Simulation summary

- Pca2_1 Hf0.5Zr0.5O2 (100) slab in vacuum (2 cation layers), polar axis c, Hf and Zr in alternate planes, bare, faces named by its polarization as cut: r2SCAN+rVV10 (remark: not checked against measurements; the film left that phase as it relaxed, and what it became depends on the search) mean bond length of O bound to 2 cations (at the polarization's positive face) 2.01 Å, mean Bader charge of O bound to 2 cations (at the polarization's positive face) -1.27 e, mean bond length of O bound to 3 cations (at the polarization's positive face) 2.12 Å, mean Bader charge of O bound to 3 cations (at the polarization's positive face) -1.32 e
- a free-standing (100) film of 12 cation layers cut from antipolar orthorhombic (Pbca) HfO2, indexed on a 10.0 × 5.2 × 5.0 Å cell, bare: r2SCAN+rVV10 (remark: not checked against measurements) mean bond length of O bound to 2 cations (at the surface) 1.98 Å, mean Bader charge of O bound to 2 cations (at the surface) -1.23 e, mean bond length of O bound to 4 cations (at the surface) 2.21 Å, mean Bader charge of O bound to 4 cations (at the surface) -1.36 e
- a free-standing (001) film of 8 cation layers cut from monoclinic (P21/c) ZrO2, in-plane lattice relaxed, with areas as cut, bare: r2SCAN+rVV10 (remark: not checked against measurements) mean bond length of O bound to 2 cations (at the surface) 2.01 Å, mean Bader charge of O bound to 2 cations (at the surface) -1.26 e, mean bond length of O bound to 3 cations (at the surface) 2.08 Å, mean Bader charge of O bound to 3 cations (at the surface) -1.31 e, mean bond length of O bound to 4 cations (at the surface) 2.23 Å, mean Bader charge of O bound to 4 cations (at the surface) -1.38 e